compound, case, functional, remark, ³³S quadrupolar coupling constant CQ [MHz], ∫(ρ↑ − ρ↓) dV over the atom's Voronoi cell [electrons]
diamond cubic Si, "complex formed by hydrogen at an interstitial site and a substitutional sulfur dopant (Hᵢ–S_Si), charge 0, spin 1/2, about C3v symmetry, nucleus: S with 3 Si at 2.33 to 2.34 Å, part of the defect, 2.33 Å from the atom with the most spin", PBEsol on HSE06 geometries, the cell is far too small for this state, 22.2, 0.040
m-ZrO₂, "substitutional sulfur on the oxygen site (S_O), charge -1, spin 1/2, on the O site with 3 Zr at a mean 2.09 Å, about C1 symmetry, nucleus: S with 4 Zr at 2.39 to 3.07 Å and 2 O at 2.69 to 2.72 Å, part of the defect, 2.42 Å from the atom with the most spin", PBEsol on HSE06 geometries, -, -7.48, 0.013